{"formula": "V2InC", "sg": "P63/mmc", "xc": "r²SCAN", "volume per atom [Å³ per atom]": 13}
{"formula": "Sn2Se", "sg": "P63/mmc", "xc": "r²SCAN", "remark": "doubtful", "DOS within ~0.2 eV of E_F [states/eV per atom]": 0.414}
{"formula": "Sc2Ti2Ni7Pd5", "sg": "I-42m", "xc": "GGA-PBEsol", "DOS within ~0.4 eV of E_F [states/eV per atom]": 0.752}
{"formula": "CdSnZn2Te4", "sg": "I-4", "case": "+0.75% biaxial strain in the (001) plane", "xc": "CAM-B3LYP", "computed E_g (direct) [eV]": 4.205}